First-principles data

α-In2Se3-type monolayer GaInS3 (S-Ga-S-In-S, bottom to top), coherent P reversal, clamped lattice, initial state: fourfold metal bottom, sixfold top, s = path length in all-atom coordinates, polar form = fourfold metal below by r²SCAN+rVV10 (remark: not checked against measurements) => electrostatic potential step ΔV at path length s = 2.21 Å (upper minus lower vacuum) -0.50 V, electrostatic potential step ΔV at path length s = 2.55 Å (upper minus lower vacuum) 0.03 V, electrostatic potential step ΔV at path length s = 2.88 Å (upper minus lower vacuum) 0.57 V, electrostatic potential step ΔV at path length s = 3.18 Å (upper minus lower vacuum) 1.00 V, electrostatic potential step ΔV at path length s = 3.51 Å (upper minus lower vacuum) 1.22 V, electrostatic potential step ΔV at path length s = 3.85 Å (upper minus lower vacuum) 1.33 V